Computed values

MoCuZn2 (space group P4/mmm, #123) was studied in DFT (LDA), where its density of states within about 0.2 eV of the Fermi level equals 0.307 states/eV per atom and its mean Fermi velocity equals 7.715 10⁵ m/s.
Within DFT-PBEsol, Pt2Mo-type VNi2 (space group Immm, #71) (under biaxial strain of +1.6% in the (010) plane) is found to have a density of states within about 0.2 eV of the Fermi level of 0.872 states/eV per atom, a mean Fermi velocity of 3.308 10⁵ m/s, an energy relative to the unstrained cell of 3.565 meV/atom and a mean in-plane stress, positive in tension of 3.092 GPa.
Within DFT-HSE06, AlGeSb (space group P-3m1) is found to have a density of states within about 0.2 eV of the Fermi level of 0.057 states/eV per atom, a shear modulus (Hill average) of 34.76 GPa, a Young's modulus (Hill average) of 86.45 GPa, an elastic constant C11 of 104.2 GPa, an elastic constant C12 of 30.82 GPa and an elastic constant C13 of 28.54 GPa.
Within DFT (LDA), LaIrPt (space group Imma, #74) is found to have a density of states within about 0.2 eV of the Fermi level of 0.645 states/eV per atom.
Within WC+SOC, Pt2Cu (space group I4/mmm, #139) is found to have a density of states within about 0.2 eV of the Fermi level of 1.002 states/eV per atom and a mean Fermi velocity of 3.515 10⁵ m/s.
Y3Fe2Cd (space group P4/mmm, #123) (constrained to the Y3Fe2Zn lattice) was studied in DFT-HSE06, where its density of states within about 0.2 eV of the Fermi level equals 0.439 states/eV per atom, its spin polarisation near the Fermi level equals 10.76 % and its largest spin moment on one atom equals 3.397 μB.
Within DFT-r2SCAN, WCu5 (space group P-62m) (on the lattice of WRu5) is found to have a density of states within about 0.2 eV of the Fermi level of 0.408 states/eV per atom, a Drude plasma energy (mean over directions) of 2.619 eV, a Drude plasma energy (in the basal plane) of 2.463 eV, a resistivity times mean free path, ρλ (mean over directions) of 23.46 10⁻¹⁶ Ω m², a resistivity times mean free path, ρλ (in the basal plane) of 29.12 10⁻¹⁶ Ω m² and a resistivity times mean free path, ρλ (along c) of 16.89 10⁻¹⁶ Ω m².
Within DFT-HSE06, MoRu2Ni (space group P-6m2) (at 1.5 GPa) is found to have a density of states within about 0.2 eV of the Fermi level of 0.935 states/eV per atom and a mean Fermi velocity of 3.767 10⁵ m/s.
ordered CGe0.4Si0.6 (space group Imm2, #44) was studied in DFT-PBEsol, where its density of states within about 0.2 eV of the Fermi level equals 0.312 states/eV per atom.
Within r2SCAN+rVV10, Mo3Mn (space group Cmmm, #65) is found to have a density of states within about 0.2 eV of the Fermi level of 0.776 states/eV per atom, a mean Fermi velocity of 4.676 10⁵ m/s, a spin polarisation near the Fermi level of -5.30 % and a largest spin moment on one atom of 3.103 μB.
FeMn4 (space group I4/m, #87) (constrained to the FeNi4 lattice) was studied in DFT-HSE06 (remark: doubtful: the cells may be in different spin or electronic states, so their differences needn't come from the stated change), where its density of states within about 0.2 eV of the Fermi level equals 0.383 states/eV per atom and its spin polarisation near the Fermi level equals -42.36 %.
Cd4SSe2Te (space group R3m, #160) was studied in optB88-vdW, where its density of states within about 0.2 eV of the Fermi level equals 0.191 states/eV per atom.
NiGaO3 (space group P6_3/mmc, #194) was studied in HSEsol, where its density of states within about 0.2 eV of the Fermi level equals 0.140 states/eV per atom, its spin polarisation near the Fermi level equals 100 % and its largest spin moment on one atom equals 1.234 μB.
LiRhAl2 (space group Fm-3m) was studied in r2SCAN+rVV10, where its density of states within about 0.2 eV of the Fermi level equals 0.351 states/eV per atom and its mean Fermi velocity equals 8.579 10⁵ m/s.
LiNaHgF6 (space group P312, #149) was studied in SOGGA, where its density of states within about 0.2 eV of the Fermi level equals 0.895 states/eV per atom.
Within r2SCAN-L, TiPt2S2Se4 (space group P3m1, #156) ((0001) plane strained biaxially by -1.5%, remaining dimensions unchanged) is found to have a density of states within about 0.2 eV of the Fermi level of 0.206 states/eV per atom.